DFT results

We ran SevenNet-0 (machine-learned potential) on Mg4PdCu3 [P4/mmm] (remark: without LO-TO splitting) and found that its top optical phonon is 281 cm-1.
When Hf5C3P2 [R-3m] is calculated with PET-OMAD-S (machine-learned potential) (remark: without LO-TO splitting), the top optical phonon is 604 cm-1.